First-principles data

1. SnSi3CGe3 [Pmm2, orthorhombic], neutral germanium-on-tin antisite defect (Ge_Sn), 32 atoms/cell: HSE06 density of states within about 0.4 eV of the Fermi level 0.085 states/eV per atom
2. CoPd2PtSe6 [R-3]: r2SCAN+rVV10 density of states within about 0.4 eV of the Fermi level 0.515 states/eV per atom, energy of mixing from CoPd3Se6 and CoPt3Se6 in the R-3 structure 29.13 meV/atom
3. SrPtAu11 intermetallic [P-1, triclinic], neutral hydrogen at an interstitial site (H_i), 26 atoms/cell: vdW-DF-cx density of states within about 0.4 eV of the Fermi level 0.259 states/eV per atom
4. TiHf2Se3Te3 [P3m1, trigonal]: LDA (remark: doubtful) density of states within about 0.4 eV of the Fermi level 0.299 states/eV per atom
5. W2Ta2Se7Te [Pm, monoclinic], neutral native selenium interstitial (Se_i), 24 atoms/cell: rVV10 density of states within about 0.4 eV of the Fermi level 0.367 states/eV per atom
6. Ta3MoIr8Co4 intermetallic [Cm, monoclinic]: HSE06 density of states within about 0.4 eV of the Fermi level 0.411 states/eV per atom, energy of mixing from TaIr2Co and MoIr2Co in the Ama2 structure -4.464 meV/atom
7. Au2AgAl intermetallic [P4/mmm, tetragonal]: r²SCAN density of states within about 0.4 eV of the Fermi level 0.271 states/eV per atom
8. Ti5Se8 [C2/m], Br substituting for Se (site 3 of 3), 1 in 16: GGA-PBEsol density of states within about 0.4 eV of the Fermi level 0.667 states/eV per atom
9. InTi2N MAX phase, tantalum-on-titanium substitution (Ta_Ti), substitution level 1/16: r2SCAN+SOC density of states within about 0.4 eV of the Fermi level 0.496 states/eV per atom
10. Sc2Rh4ZnGa intermetallic [P4/mmm, tetragonal], neutral rhodium-on-gallium antisite defect (Rh_Ga), 32 atoms/cell: GGA-PBEsol density of states within about 0.4 eV of the Fermi level 0.531 states/eV per atom
11. Hf3Ti4N7 [I4mm]: HSE12s density of states within about 0.4 eV of the Fermi level 0.318 states/eV per atom
12. Sr4AgAu3Bi4 intermetallic [P-43m, cubic]: r2SCAN+rVV10 (remark: doubtful) density of states within about 0.4 eV of the Fermi level 0.111 states/eV per atom